DFT results

- silicon(IV) oxide (space group Pna21): MACE-MPA-0 (machine-learned potential) ΔE_f -2.98 eV atom⁻¹; vs observed: SiO2 (low-temperature quartz, P3121): formation enthalpy -911.5 kJ/mol (298 K)
- Pt2S3Se (space group P3m1): PET-OMAD-S (machine-learned potential) (remark: doubtful: it includes the strain energy of another functional's geometry) ΔE_f -0.41 eV atom⁻¹
- Cu3Co (space group Fm-3m): GGA-PBE (remark: not the ground state) ΔE_f 0.21 eV atom⁻¹
- Re2SeTe3 (space group P3m1): GGA-PBEsol (remark: doubtful: it includes the strain energy of another functional's geometry) ΔE_f 0.14 eV atom⁻¹
- Mn6RuPtN2 (space group P4/mmm): SevenNet-l3i5 (machine-learned potential) ΔE_f -0.25 eV atom⁻¹
- LiFeGeO4 (space group P6222): PBE+U ΔE_f -2.01 eV atom⁻¹
- Al7N4P3 (space group R3m): PET-MAD-S 1.6 (machine-learned potential) ΔE_f -0.91 eV atom⁻¹
- Ag3Zn3AlSn (space group Pm): r²SCAN (remark: doubtful: it includes the strain energy of another functional's geometry) ΔE_f 0.09 eV atom⁻¹
- ScInAl2As4 (space group I4/mmm): r²SCAN ΔE_f -0.46 eV atom⁻¹
- TaNb3As2P2 (space group Pmm2): r²SCAN ΔE_f -0.90 eV atom⁻¹
- yttrium dodecaboride (space group Fm-3m): GGA-PBE (remark: doubtful: it includes the strain energy of another functional's geometry) ΔE_f -0.26 eV atom⁻¹
- tritin tetranitride (space group I-43d): SevenNet-0+D3(BJ) (machine-learned potential) ΔE_f 0.12 eV atom⁻¹
- AlInZr2N4 (space group Cmmm): PET-OMat-S (machine-learned potential) ΔE_f -0.93 eV atom⁻¹
- Sn4S7Se (space group P3m1): PBE+D3(BJ) ΔE_f -0.50 eV atom⁻¹
- Ba2ZrTiO6 (space group Fm-3m): GGA-PBEsol ΔE_f -3.30 eV atom⁻¹
- Pt4SiGe3 (space group Pm): GGA-PBEsol (remark: doubtful: it includes the strain energy of another functional's geometry) ΔE_f -0.31 eV atom⁻¹
- In2Ga3AlN6 (space group Cm): DFT-LDA (remark: doubtful: it includes the strain energy of another functional's geometry) ΔE_f -0.72 eV atom⁻¹
- K2TaNbS6 (space group Pmm2): MACE-MPA-0 (machine-learned potential) ΔE_f -0.99 eV atom⁻¹
- PbCoBO4 (space group Pnma): PBE+U ΔE_f -1.93 eV atom⁻¹
- TiTa (space group Pm-3m): GGA-PBE (remark: doubtful: it includes the strain energy of another functional's geometry) ΔE_f 0.13 eV atom⁻¹
- TiTaAlC (space group P-3m1): GGA-PBE (remark: doubtful: it includes the strain energy of another functional's geometry) ΔE_f -0.66 eV atom⁻¹
- Ta3NbO10 (space group Cm): MACE-MPA-0 (machine-learned potential) ΔE_f -2.96 eV atom⁻¹
- BaSnZr2O6 (space group Amm2): SevenNet-l3i5 (machine-learned potential) ΔE_f -2.80 eV atom⁻¹
- TiIrO4 (space group Pmmm): MACE-MPA-0 (machine-learned potential) ΔE_f -1.98 eV atom⁻¹